DFT results

At the PBEsol + Kubo-Greenwood level, Al lattice sites left vacant at random in RhAl in Pm3̄m, no. 221 (24% of Al sites, equivalent to 11.8 per 100 total lattice sites, no thermal vibrations, isotropic average) (remark: not checked against measurements) shows a ρ0 of 34.4 μΩ cm and a residual resistivity per unit defect concentration of 2.9 μΩ cm per % of sites.